Computed values

- monoclinic Rh5B2 in C2/c: r²SCAN computed band gap 0.00 eV
- cubic HgCd3S4 in P-43m: r²SCAN+rVV10 bulk modulus 63 GPa
- PdTi15S32 in R3m, (11-23) surface: r²SCAN (remark: may be polar) surface energy 0.66 J/m²
- monoclinic Ba(SCN)Cl in P2_1/m: r²SCAN density 3.26 g/cm³, energy above competing phases 80 meV/atom, cohesive energy 5.05 eV/atom
- trigonal Sr7MnAl16Si16O64 in P-3: r²SCAN density 3.05 g/cm³, energy above competing phases 19 meV/atom, cohesive energy 6.38 eV/atom
- MnFeCo2 in P4/mmm, (112) surface: r²SCAN work function 4.11 eV
- monoclinic PrAsO3 in P2_1/c: r²SCAN+rVV10 bulk modulus 92 GPa
- HgCd4S5 in R3m, interstitial Mg: r²SCAN+rVV10 (remark: with one Hg atom pushed out of its site) voltage for one added Mg atom 0.38 V, volume that one added Mg atom takes up 25.3 Å³